DFT results

compound; symmetry; case; functional; remark; result; lab value
GeSeS; Pc; -; TM; -; hole effective mass (harmonic mean over directions) 0.550 m₀; -
ordered Hf₀.₆Zr₀.₄S₀.₂Se₁.₈; P3m1; Bi_Se (site 1 of 9), 1 in 36; DFT (PBEsol); doubtful: the moment doesn't fit the electron count, so bands are partly filled on this k-mesh; "total spin moment per cell 0.703 Bohr magnetons; largest atomic spin magnetic moment 0.298 Bohr magnetons"; -
Ni₂B; Pnma; -; DFT (PBEsol); -; enthalpy of formation -0.32 eV per atom; Ni2B (tetragonal, I4/mcm): formation enthalpy -63.8 kJ/mol (298 K)
SrPtGe; P2₁3; (001) slab, 13.2 Å film; HISS; doubtful: it includes the strain energy of another functional's geometry; γ_surf 1.11 J/m^2; -
Ti₂Mo₂Rh; I4/mmm; -; PET-OMat-S (machine-learned potential); -; "arithmetic mean of the Voigt and Reuss shear moduli 84.51 GPa; VRH Young's modulus 221.2 GPa; elastic modulus C11 313.9 GPa; elastic modulus C12 146.2 GPa; elastic modulus C13 120.6 GPa; elastic modulus C33 331.2 GPa"; -
Ni₆InSb; P6̄m2; Sb_Ni⁰ (site 1 of 2), 24-atom cell; DFT-LDA; -; electronic density of states near the Fermi level (within about 0.4 eV) 0.743 states/eV per atom; -
SrMgZn2F8; Cmmm; (100) surface, 10.1 Å film; HISS; -; calculated Eg (direct) 7.061 eV; -
ordered AlP₀.₅As₀.₅; C2; V_P⁰ (site 1 of 3), 36-atom cell; DFT (PBEsol); doubtful; "total spin moment per cell 0.333 Bohr magnetons; largest atomic spin magnetic moment 0.026 Bohr magnetons"; -
BaPd2Bi3; R-3m; neutral Bi interstitial, 24-atom cell; r2SCAN meta-GGA; -; electronic density of states near the Fermi level (within about 0.4 eV) 0.313 states/eV per atom; -
LaYCu₂O₂Te₂; P4mm; As_Te (site 1 of 2), 1 in 8; DFT (PBEsol); -; energy of substitution 0.42 eV; -
MgY₂Te₄; C2/m; (010) slab, 6.4 Å film; PET-OMat-S (machine-learned potential); -; γ_surf 0.47 J/m^2; -
Sr₂CuSi; R3m; Hᵢ⁰, 28-atom cell; optB88-vdW; -; electronic density of states near the Fermi level (within about 0.4 eV) 0.587 states/eV per atom; -
Ca₂GaAl₂; C2/m; -; MGGAC; -; electronic density of states near the Fermi level (within about 0.4 eV) 0.373 states/eV per atom; -
HfTiAuCu; P4mm; -; AM05; doubtful: it includes the strain energy of another functional's geometry; enthalpy of formation -0.33 eV per atom; -
HfAuIn; P6̄m2; Mg_In, 1 in 12; r²SCAN+SOC; doubtful: it includes the strain energy of another functional's geometry; energy of substitution -0.01 eV; -
Mg2NF; I41/amd; (001) surface, 7.5 Å film; r2SCAN meta-GGA; -; "average nearest-neighbor distance 2.097 Å; distance between the top and bottom atomic planes of the slab 5.582 Å; shortest interatomic distance d_min 2.082 Å"; -
orthorhombic AgInSe₂; -; (010) slab, 8.5 Å film; HSEsol; -; CBM depth below vacuum 4.33 eV; -
SrIr₂Si₂; I4/mmm; (100) slab, 4.1 Å film; HSE06 hybrid DFT; -; work function 4.04 eV; -
MnPt₃; P6₃/mmc; -; DFT (PBEsol); -; "unit-cell parameter a 5.465 Å; c 4.511 Å; ρ 18.22 g cm⁻³; average nearest-neighbor distance 2.731 Å; shortest interatomic distance d_min 2.731 Å"; -
FrPtF₆; R3̄m; Ag_Pt, 1 in 4; r2SCAN meta-GGA; -; energy of substitution 3.09 eV; -
BeZn₂Te₃; -; (100)-cut slab, about 8 Å thick ({110} on the underlying cubic axes), with S for the outermost Te; PBEsol+D3; -; ionization energy 5.51 eV; -
ZrNbO₄F; P222₁; -; r2SCAN meta-GGA; -; "unit-cell parameter a 4.147 Å; cell parameter along the b axis 6.215 Å; c 7.241 Å"; -
RbIF; I4/mmm; -; DFT (PBEsol); -; enthalpy of formation -1.87 eV per atom; -
VGaO₃; Cmcm; (010) slab, 12.1 Å film; PET-OMat-S (machine-learned potential); not the ground state; γ_surf 0.77 J/m^2; -
ordered YPTe₀.₅Se₀.₅; P1̄; -; MGGAC; -; electronic density of states near the Fermi level (within about 0.4 eV) 0.186 states/eV per atom; -
Sc₆AsP₂Sb₃; C2/m; V_Sb⁰ (site 1 of 2), 36-atom cell; BEEF-vdW; -; electronic density of states near the Fermi level (within about 0.4 eV) 0.347 states/eV per atom; -
Mg₂Cd₄Se₃Te₃; Cm; V_Se⁰ (site 2 of 3), 36-atom cell; HSE06 hybrid DFT; -; "calculated largest Eg near the Fermi energy 1.913 eV; calculated energy separation between the highest filled and lowest empty states 1.913 eV"; -
YCuSi; P6₃/mmc; (112̄0) slab, 6.1 Å film; HSE06 hybrid DFT; -; work function 4.17 eV; -
AgPS4; P-1; neutral Ag vacancy (site 2 of 2), 36-atom cell, from the pure elements; rVV10; -; defect formation enthalpy ΔHf 1.33 eV; -
Ti₃Cu₄Si₂; P6̄2m; Ti_Cu⁰ (9-fold site), 27-atom cell, from the pure elements; vdW-DF2; doubtful: it includes the strain energy of another functional's geometry; defect formation enthalpy ΔHf 1.78 eV; -
BaZn₂Sb₂; P3̄m1; -; r²SCAN+D3(BJ)-ATM; -; cell volume per atom 28.6 Å3/atom; -
KAuTe₂; P4/mbm; -; r2SCAN meta-GGA; doubtful; hole effective mass (harmonic mean over directions) 1.166 m₀; -